DFT results

- amorphous In-Ga mixed oxide with a molar In-to-Ga ratio of 1:2, Ga atom (bonded to 5 O at 1.88 to 2.06 Å), defect-free, melt-quenched sample 5: r²SCAN (remark: such values missed their lab check; a learned potential made the glass) gallium-71 quadrupolar coupling C_Q 7.8 MHz, ηQ 0.66
- amorphous mixed oxide of indium, gallium and zinc in the atomic proportions 2:3:1, O atom (neighbours Ga at 1.93 Å (which has 4 O), In at 2.16 Å (6 O), In at 2.18 Å (5 O), In at 2.41 Å (6 O)), non-defective cell, melt-quench realization 2, spectrum broadened by 1 eV, photon energies calibrated using the experimental ZnO peak: r2SCAN with half a core hole (remark: such values missed their lab check; a learned potential made the glass) X-ray absorption onset E_onset at the O K edge (0.25 Mb criterion) 531.68 eV, intensity-weighted mean energy of the O K-edge absorption (528–548 eV) 538.80 eV, O K-edge XANES peak energy (peak 1 of 2) 533.6 eV, position of the 2nd of 2 oxygen K-edge absorption peaks 538.2 eV
- non-polar Pbcn phase of Hf0.75Zr0.25O2 with 6.25% of the cations replaced by Gd and 1.56% of the O sites vacant for charge compensation, fully relaxed, single Hf23Zr7Gd2O63 SQS: r²SCAN (remark: not checked against measurements) energy relative to the polar o-phase (Pca2_1) 67.5 meV per formula unit
- Ni2Si(001) slab (Pnma), Co2Si-type, lattice axes b < a < c, slab thickness 21.0 Å, relaxed 1×1, cut between layers separated by 0.63 Å, Ni outermost on each side, Ni lying 0.86 Å under the outermost atom: r²SCAN outward displacement from the ideal bulk position 0.00 Å, displacement parallel to the surface from the ideal bulk site 0.05 Å, Bader effective charge Q -0.23 e, closest Ni-Si contact 2.304 Å
- AlH2(CH3) adsorbate on NiAl(100), Al-terminated: r2SCAN+rVV10//rev-vdW-DF2 (remark: the same calculation in rev-vdW-DF2 missed its lab check) adsorption energy E_ads (negative = bound) -3.06 eV, reaction energy of formation from solid aluminum, gaseous CH4 and gaseous H2 -1.32 eV
- I/Si(100), coverage 13.5 I nm⁻², adsorbed on the clean p(2×2) buckled-dimer reconstruction, reaction HI(g) → I(surface) + 1/2 H2(g), in-plane supercell area: 1.18 nm2: r2SCAN+rVV10 (remark: this method missed its lab check on metals; a rebuilt layer, which a real surface needn't reach) average reaction energy from zero to this coverage -1.01 eV
- Cu (Fm-3m), cleavage fracture on a (111) plane decorated with Al_Cu substitutional defects, Al coverage 9.04 atoms nm⁻² or 1 per 2 primitive 1×1 cells, no net cell charge, cleavage through a 2.06 Å interlayer gap: r²SCAN (remark: this method missed its lab check) change in relaxed ideal work of fracture per Al atom (energy at the new surface minus that in the bulk, negative if embrittling) -0.28 eV, relative change in relaxed W_sep vs. the pure crystal -13.1 %
- NbP (I4_1md), free-standing wire, 1.71 nm across and running along [100],, 48 atoms per unit cell, composition Nb24P24, T = 300 K, transport along the wire axis: r²SCAN (remark: not checked against measurements; magnetic here, unlike the bulk, perhaps spuriously) ballistic-limit conductance (chemical potential shift Δμ = -0.2 eV) 5.85 G₀, ballistic-limit conductance (chemical potential shift Δμ = -0.1 eV) 5.95 G₀, ballistic-limit conductance (chemical potential shift Δμ = +0.1 eV) 6.61 G₀, ballistic-limit conductance (chemical potential shift Δμ = +0.2 eV) 8.04 G₀